## amorphous In-Zn oxide (In:Zn = 1:5), O atom (bonded to 1 In and 3 Zn; 2.90 Å from the defect) at an O vacancy holding one H (charge -1; as H on metal; the missing O was bonded to 4 Zn; nearest metals Zn at 1.8 Å, Zn at 1.9 Å, Zn at 2.1 Å, Zn at 2.7 Å and Zn at 3.1 Å)
r2SCAN meta-GGA results
remark: such values missed their lab check; a learned potential made the glass; it may ionize in a larger cell; metals trap two of the electrons, and in HSE06 such forms are almost never as stable as charge +1
¹⁷O C_Q: 2.67 MHz
electric field gradient asymmetry parameter: 0.80

## amorphous In-Ga-Zn-O (In:Ga:Zn = 1:3:6), Zn atom (bonded to 4 O; 2.79 Å from the defect) at interstitial H (charge -1; as H on metal; nearest metals Zn at 1.6 Å, Ga at 2.4 Å, Zn at 2.8 Å, Zn at 2.9 Å and Zn at 3.0 Å)
r2SCAN meta-GGA results
remark: such values missed their lab check; a learned potential made the glass; usually not the lowest form at this charge
C_Q (e²qQ/h) of ⁶⁷Zn: 27.4 MHz
electric field gradient asymmetry parameter: 0.87

## an isolated pair of neutral C and Ta atoms, lowest electronic state found, the interaction energy over the bare nuclei's repulsion
scalar-relativistic r2SCAN results
remark: not checked against measurements
screening function at r = 0.5 Å: 0.0527
screening function at r = 0.6 Å: 0.0351
screening function at r = 0.7 Å: 0.0233

## adsorbed N₂O on alpha-cristobalite SiO₂(101), 4.9 single SiOH/nm², adsorbed as the whole molecule, 0.61 per square nanometre
r2SCAN+rVV10 results
remark: this method missed its lab check
energy of adsorption, negative when adsorption is favorable: -0.28 eV

## O/TiN(111) (1 ML in bulk-continuation N sites, 1/3 of the O present as OH), N atom (in C6H19N2Si, which has no bond to the surface; bonded to H, 2 C and Si; donating an H bond to O) of reacted SiMe2(NMe2)2 (turned into C6H19N2Si (with H from the slab, with no bond to the surface)), surface coverage 1.08 nm⁻²
PBEsol ΔSCF on r2SCAN+rVV10 geometries results
remark: its lab check passed, but had no case like this; an idealized termination; other products may be lower; the hole is probably overscreened in this small cell; a charge-transfer final state, so the main line may lie higher
N 1s core-level binding energy relative to E_F (calibrated against one experimental peak): 402.00 eV
nitrogen 1s core-electron binding energy shift (ΔCEBE) from the same level in the substrate: 4.57 eV

## pristine Ru(0001), RuO4 adsorbed on a full inhibitor layer of pyridine (bound by pyridine → pyridine*; 2.5 per nm²), 1.57 nm² supercell, gas pressure 10 Pa
transition-state theory on rev-vdW-DF2//r2SCAN+rVV10 results
remark: not checked against measurements; with estimated vibrations
log10 of the fractional coverage of physisorbed or chemisorbed intact molecules in equilibrium with the gas at 250 °C, not counting reactions: 0.0

## Ru(CH₃)Cl₃(a) → RuCl₃(a) + CH₃(a) at the Al-terminated RuAl(100) surface
harmonic transition-state theory on RPBE//rev-vdW-DF2 results
remark: further bonds break past the saddle
log10 of the forward rate constant in s⁻¹ at 200 °C: 1.0
log10 of the forward rate constant in s⁻¹ at 300 °C: 3.0
log10 of the forward rate constant in s⁻¹ at 400 °C: 4.4

## reaction CoCp(CO)2* → CoCp(CO)* + CO* on Co(0001)
harmonic transition-state theory on rev-vdW-DF2 results
remark: this method missed its lab check on barriers
log10 of the forward rate constant in s⁻¹ at 200 °C: 11.4
log10 of the forward rate constant in s⁻¹ at 300 °C: 11.7
log10 of the forward rate constant in s⁻¹ at 400 °C: 11.9
log10(k_rev/s⁻¹) at 300 °C, per site at unit coverages: 7.8
log10 of the probability of reaction per surface impingement from the gas at 300 °C: 0.0

## polar orthorhombic (Pca21) Hf0.5Zr0.5O2 with La on 3.12% of the cation sites, Gd on 3.12% of the cation sites and compensating vacancies on 1.56% of the O sites, stress-free, one quasi-random Hf15Zr15LaGdO63 cell
r2SCAN meta-GGA results
remark: not checked against measurements
ε_∞ (mean): 4.83

## porous organosilicate glass (SiCOH) with two methyl groups to three Si (modelled as Si27C18O45H54), one triplet O2 molecule
r2SCAN+rVV10 results
remark: not checked against measurements; the glass is a bond-switching model; the search can miss sites where the gas takes an electron or reacts
E_sol (most stable site, vs. free gas, < 0 if bound, median of 5 cells): -0.22 eV
incorporation energy with zero-point correction at the most stable site (from the free gas, negative if exothermic, median over 5 cells): -0.20 eV

## intermediate state in Ga-O bond cleavage by F⁻(aq) in Ga₂O₃ modeled as the cluster Ga(OH)₂(H₂O)-OGa(OH)₂(H₂O), 3 further explicit waters, etchant at 1 mol/L, a path on which the metal first binds the new group; at this point: with the bond whole and a new group other than water on the metal
ωB97M-V/SMD//B3LYP-D4 results
Ga-O Wiberg bond order (bond to the leaving group): 0.51
IAO charge on the central Ga atom: 1.41 e
net atomic charge of the leaving O from IAO population analysis: -0.84 e
Ga-F WBO (newly formed bond): 0.57

## one Au atom on a free-standing 1H-WS₂ sheet with an isolated W vacancy
HSE06+rVV10 on r2SCAN+rVV10 geometries results
remark: not checked against measurements; may not be converged; leaving the opening costs more
energy barrier for passing through the monolayer from the landing site: 0.17 eV

## gas-phase ion-pair formation e⁻ + Hf(NMe2)(OH)3 → Hf(OH)3⁺ + NMe2⁻ + e⁻
PBE0-D3(BJ)//ωB97X-D3(BJ) results
remark: not checked against measurements
thermochemical threshold at 0 K: 9.83 eV

## centrosymmetric orthorhombic (Pbcn) HfO₂ with Mg dopants on 3.12% of the metal sites and dopant-compensating vacancies on 1.56% of the O sites, lattice-matched to the polar phase's (001) plane under -3% biaxial strain, own minimum-energy orientation, cation disorder from a single Hf₃₁MgO₆₃ SQS
r2SCAN+rVV10 results
remark: not checked against measurements
relative energy with respect to the ferroelectric Pca2_1 film: 14.5 meV per formula unit

## non-crystalline Ga-Zn oxide of metal composition Ga:Zn = 1:1, O atom (bonded to 1 Ga and 3 Zn; 3.93 Å from the defect) at interstitial H (charge -1; as a hydroxyl; nearest metals Ga at 2.2 Å, Ga at 2.4 Å, Zn at 2.4 Å, Zn at 2.6 Å and Zn at 2.7 Å)
r2SCAN meta-GGA results
remark: such values missed their lab check; a learned potential made the glass; metals trap two of the electrons, and in HSE06 such forms are almost never as stable as charge +1; includes a lasting rearrangement of the glass
¹⁷O C_Q: -1.97 MHz
electric field gradient asymmetry parameter: 0.49

## gaseous Nb(OH)4⁻, singlet, anion of: tetrahydroxoniobium
ωB97X-D3(BJ) results
zero-point vibrational energy: 1.386 eV